Simulation summary

In the lab, unstrained ZrS2 (C6 (CdI2 type), P-3m1) shows a density of 3.87 g/cm³ (298 K). HSE06+D3 predicts that ZrS2 (P6_3mc, No. 186) (+2% uniaxial strain along [11-20]) has a c-axis length of 12.05 Å, a calculated density of 3.628 g/cc, an average nearest-neighbor distance ⟨d_NN⟩ of 2.550 Å, a smallest first-neighbour distance of zirconium of 2.550 Å, a maximum first-shell Zr–neighbour separation r_max of 2.569 Å and an average strain perpendicular to the loading direction of -0.381 %.
r2SCAN gives TiV2 (Fd-3m, No. 227) (remark: without LO-TO splitting) a maximum zone-center phonon frequency (no LO-TO splitting) of 310 cm-1.
LDA predicts that Ni5Al (Cmmm, No. 65) (-3% uniaxial strain along [001]) has a net spin moment of 0.20 μB per atom.
HSE06 gives NaLiBF5 (C2/c, No. 15) (remark: doubtful: it includes the strain energy of another functional's geometry) a Li2BF5–Na2BF5 mixing energy (I41/amd endmembers as reference) of -0.765 meV/atom.
HISS gives CoZn3Te4 (P-42m, No. 111) a net spin moment of 0.00 μB per atom.
PBEsol predicts that NiCuAl2 (Cm, No. 8) has an atomic volume of 12.4 Å^3/atom.
HSE06 gives LuRhF6 (R-3) (remark: doubtful: it relaxed to a cell whose proportions differ from the given one's by over 8%) a theoretical energy gap of 4.49 eV.
PET-OMat-S (machine-learned potential) gives Pb2SeTe (Pmc21) an atomic volume of 40.0 Å^3/atom.
r2SCAN gives MoPdNi4 (F-43m, No. 216) a wavenumber of the lowest-lying optical phonon at the Brillouin zone centre (negative if imaginary) of 103.2 cm-1.
SOGGA predicts that CuAg (P6/mmm, No. 191) (on the lattice of CuIn) (remark: without LO-TO splitting) has a maximum zone-center phonon frequency (no LO-TO splitting) of 199 cm-1.
PET-OMat-S (machine-learned potential) gives La2Rh4NiPtB2 (I4/mmm, No. 139) an atomic volume of 15.6 Å^3/atom.
PBEsol predicts that Al4PAs2Sb (R3m, No. 160) has a C13 of 36.76 GPa, a C33 of 136.5 GPa, a C44 of 32.34 GPa, a Hill-averaged Poisson ratio of 0.271, a calculated Vickers hardness (empirical relation) of 5.632 GPa and a longitudinal wave velocity of the polycrystalline aggregate of 5.743 km s⁻¹.